Computed values

HSE06 gives CdSeO₃ in Pnma ((010) biaxial strain, ε = +2.4%) a calculated smallest direct gap of 4.857 eV.